Simulation summary

Calculations on In2PtBaGe (space group I4mm) with DFT-r2SCAN yield a DOS(E_F) of 0.42 per eV per atom.